First-principles data

## FeB (iron boride) [I41/amd]
PET-OMat-S (machine-learned potential) results
ΔE_f: -0.38 eV/atom
experiment: FeB (orthorhombic, Pnma): formation enthalpy = -71.2 kJ/mol

## SrCaSnZrO6 [F-43m]
MACE-MPA-0 (machine-learned potential) results
ΔE_f: -2.81 eV/atom

## Al2Ga2NAs3 [Pm]
PET-OMAD-S (machine-learned potential) results
ΔE_f: -0.33 eV/atom

## Mg8ZnCdO10 (magnesium zinc cadmium oxide) [R-3m]
MACE-MPA-0 (machine-learned potential) results
ΔE_f: -2.51 eV/atom

## Fe3Co2Ni [Cmmm]
MACE-MPA-0 (machine-learned potential) results
ΔE_f: -0.01 eV/atom

## Al2InN3 (aluminum indium nitride) [Immm]
PET-MAD-S 1.6 (machine-learned potential) results
ΔE_f: -0.81 eV/atom

## RuMn3Se8 [R-3]
optB88-vdW results
remark: doubtful: it includes the strain energy of another functional's geometry
ΔE_f: -0.33 eV/atom

## VMo2N3 (vanadium molybdenum nitride) [P-3m1]
PBE results
ΔE_f: -0.84 eV/atom

## NaLiNiF4 (sodium lithium nickel fluoride) [P4122]
PBE+U results
ΔE_f: -2.76 eV/atom

## Hf2NbN3 (hafnium niobium nitride) [Immm]
vdW-DF-cx results
ΔE_f: -1.93 eV/atom

## intermetallic Co2Cu [I4/mmm]
LDA results
remark: doubtful: it includes the strain energy of another functional's geometry
ΔE_f: 0.17 eV/atom

## NaCuInGaO4 [P3m1]
PBE results
ΔE_f: -1.29 eV/atom

## intermetallic VOs2Al [Fm-3m]
PBE results
ΔE_f: -0.44 eV/atom

## intermetallic Au3CuSn4 [P2/m]
PBEsol results
ΔE_f: -0.17 eV/atom

## Gd2Cu6P5 (gadolinium copper phosphide) [I4/mmm]
PBE+U results
ΔE_f: -0.52 eV/atom

## SnCuO2 (tin copper oxide) [P4mm]
PBE+D3(BJ) results
ΔE_f: -0.79 eV/atom

## SbGa3P4 [R3m]
LAK results
remark: doubtful: it includes the strain energy of another functional's geometry
ΔE_f: -0.23 eV/atom

## In3AlBi4 [P3m1]
PW91 results
remark: doubtful: it includes the strain energy of another functional's geometry
ΔE_f: 0.04 eV/atom

## Ta2NbSi6 (tantalum niobium silicide) [C222]
PBE results
ΔE_f: -0.51 eV/atom

## In3AlB2N6 [Cm]
LDA results
ΔE_f: -0.53 eV/atom

## InAl4AsSb4 [R3m]
AM05 results
ΔE_f: -0.13 eV/atom

## K2ZnH2Br2 [P4/mmm]
MACE-MPA-0+D3(BJ) (machine-learned potential) results
ΔE_f: -0.90 eV/atom

## Cd6S3Se2Te [Cm]
PET-OMAD-S (machine-learned potential) results
ΔE_f: -0.55 eV/atom

## intermetallic V4Pd2AlBi [Cm]
r2SCAN+rVV10 results
remark: doubtful: it includes the strain energy of another functional's geometry
ΔE_f: -0.03 eV/atom